## GaInBi₂ (Ama2)
PET-OMAD-S (machine-learned potential) results
E_form: 0.06 eV atom⁻¹

## LiHg₂AlSe₄ (I4̄)
PET-OMat-S+D3(BJ) (machine-learned potential) results
E_form: -0.61 eV atom⁻¹

## WCrNi (Imma)
DFT-r2SCAN results
E_form: 0.17 eV atom⁻¹

## CuGaSTe (R3m)
TM results
remark: doubtful: it includes the strain energy of another functional's geometry
E_form: -0.20 eV atom⁻¹

## Nb₆Pd₇ (R3̄m)
vdW-DF2 results
remark: doubtful: it includes the strain energy of another functional's geometry
E_form: -0.01 eV atom⁻¹

## BaCuGa₂ (Cmcm)
DFT-r2SCAN results
E_form: -0.41 eV atom⁻¹

## SnTiSe4 (C2/m)
r²SCAN+rVV10 results
E_form: -0.81 eV atom⁻¹

## SnSSe (I2₁2₁2₁)
DFT (LDA) results
remark: doubtful: it includes the strain energy of another functional's geometry
E_form: -0.29 eV atom⁻¹